CaCo2O4 (No. 88) | r2SCAN+U | formation energy: -1.78 eV/atom
DyMnSi (No. 62) | r²SCAN | formation energy: -0.67 eV/atom
CaF2-type iron disilicide | r²SCAN | formation energy: -0.08 eV/atom [experimental value: FeSi2 (β-lebeauite, Cmce): formation enthalpy = -19.4 kcal/mol (298 K)]
KNbWO6 (Ima2) | r2SCAN+rVV10 | formation energy: -2.62 eV/atom
CaRh (No. 63) | r²SCAN | formation energy: -0.35 eV/atom
HfTaNb14 (No. 65) | r²SCAN | formation energy: 0.02 eV/atom
C5H8S2 (No. 14) | r2SCAN+D4 | formation energy: 0.01 eV/atom
BaPtH4 (No. 71) | r²SCAN | formation energy: -0.65 eV/atom